transition-state theory on optB88-vdW//r2SCAN+rVV10 gives the reaction Ru(tmm)(CO)3 → Ru(tmm)(CO)2* + CO* (Ru(tmm)(CO)3 = tricarbonyl(trimethylenemethane)ruthenium) at a full inhibitor layer of butanethiol (bound by BuSH → C4H9S* + ½ H2; 6.1 per nm²) on bare Cu(111) (1.48 nm² cell, gas at 10 Pa) (remark: not checked against measurements; a structure isn't fully relaxed; a surface atom is drawn up, over an unknown barrier; from a constrained structure, not a true saddle; the inhibitors move aside, over an unknown barrier; with estimated vibrations) a log10 of the rate constant from the adsorbed state in s⁻¹ at 250 °C of -24.0 and a log10 of the reactive uptake coefficient at 250 °C of -38.4.

transition-state theory on optB88-vdW//r2SCAN+rVV10 predicts that the reaction HfCp(NMe2)3 → C11H22HfN3* + H* (by C-H scission; HfCp(NMe2)3 = (cyclopentadienyl)tris(dimethylamido)hafnium) at a full inhibitor layer of octylphosphonic acid (bound by OctPO3H2 → PC8H18O3* + ½ H2; 5.7 per nm²) on bare Ru(0001) (1.57 nm² cell, gas at 10 Pa) (remark: not checked against measurements; a structure isn't fully relaxed; a surface atom is drawn up, over an unknown barrier; from a constrained structure, not a true saddle; the final products' energy is unknown; with estimated vibrations) has a lg(r_net / s⁻¹) per site, competing pathways excluded, T = 150 °C of -101.5, a lg(r_net / s⁻¹) per site, competing pathways excluded, T = 250 °C of -83.4 and a lg(r_net / s⁻¹) per site, competing pathways excluded, T = 350 °C of -71.1.

transition-state theory on optB88-vdW//r2SCAN+rVV10 gives the reaction MoH2(PhEt)* + H2 → MoH2(H2)* + PhEt on Si(100)-(2×1), with one H on each dimer atom, carrying the product of Mo(PhEt)2 → Mo(PhEt)* + PhEt (with further changes of bonds) (1.18 nm² cell, gas at 10 Pa) (remark: not checked against measurements; a lower path may exist; the precursor's own reaction is doubtful; the products lie above the transition state) a kB T² d ln k/dT for the reaction from the adsorbed state at 250 °C of 1.76 eV, a log10 of the rate constant from the adsorbed state in s⁻¹ at 250 °C of -5.7 and a log10 of the reactive uptake coefficient at 250 °C of -23.8.

optB88-vdW//r2SCAN+rVV10 gives the reaction O-H* + Mo(cht)(CO)3 → O-Mo(CO)3(cht·H)* (Mo(cht)(CO)3 = tricarbonyl(cycloheptatriene)molybdenum) on hydroxylated monoclinic ZrO2(-111), with 4.5 bridging OH per nm² (1.33 nm² cell) (remark: r2SCAN+rVV10 missed its lab check on barriers) an energy of the transition state with respect to the separated reactants of -0.49 eV and a largest Ea from a path minimum of 0.70 eV.

optB88-vdW//r2SCAN+rVV10 gives the reaction [C4H9O3P]H* + MoO2Cl2 → [C4H9O3P]MoOCl2(OH)* at a full inhibitor layer of butylphosphonic acid (bound by BuPO3H2 → PC4H10O3* + ½ H2; 5.4 per nm²) on Co(0001) (clean surface) (1.47 nm² cell) (remark: not checked against measurements) a ΔEr for forming the adsorbed products from the non-interacting reactants of 2.18 eV.

transition-state theory on optB88-vdW//r2SCAN+rVV10 predicts that TaCl5 adsorbed on a full inhibitor layer of butanethiol (bound by BuSH → C4H9S* + ½ H2; 6.1 per nm²) on W(110) (clean surface) (1.48 nm² cell, gas at 10 Pa) (remark: not checked against measurements; with estimated vibrations) has a base-10 logarithm of the equilibrium fractional coverage of the intact adsorbate at 400 °C, without reactions of -7.8.

rev-vdW-DF2//r2SCAN+rVV10 gives the reaction O-H* + RuCpEt(CO)2 → O-RuEt(CO)2* + CpH (RuCpEt(CO)2 = dicarbonyl(cyclopentadienyl)(ethyl)ruthenium) at a full inhibitor layer of acetic acid (bound by AcOH + OH* → C2H3O2* + H2O; 3.4 per nm²), less one molecule per cell, on a-SiO2 with an OH site density of 4.1 sites/nm² (1.45 nm² cell) (remark: not checked against measurements; one patch of a glass that a learned potential made; the slab has a lower form) an energy of the transition state with respect to the separated reactants of 0.88 eV, an activation energy from the adsorbed state of 1.49 eV, a ΔETS, inhibited minus uninhibited surface, each at its best site of 0.45 eV, a ΔEr for forming the adsorbed products from the non-interacting reactants of 0.28 eV and a reaction energy from the separated reactants to the separated products of 1.05 eV.

transition-state theory on r2SCAN+rVV10 predicts that the reaction MoCl5 → MoCl4* + Cl* at a full inhibitor layer of butanethiol (bound by BuSH → C4H9S* + ½ H2; 5.4 per nm²), less one molecule per cell, on bare Pt(111) (1.67 nm² cell, gas at 10 Pa) (remark: not checked against measurements; from a constrained structure, not a true saddle; the inhibitors move aside, over an unknown barrier; with estimated vibrations) has a kB T² d ln k/dT for the reaction from the adsorbed state at 400 °C of 0.80 eV, a log10 of the prefactor of the reaction from the adsorbed state in s⁻¹ at 400 °C of 13.2, a log10 of the rate constant from the adsorbed state in s⁻¹ at 400 °C of 7.2, a log10(k_−1/s⁻¹) for the reverse step at 400 °C of 7.3 and a log10 of the site-normalized forward reaction rate in s⁻¹ at 400 °C, treating the reaction as irreversible of 4.1.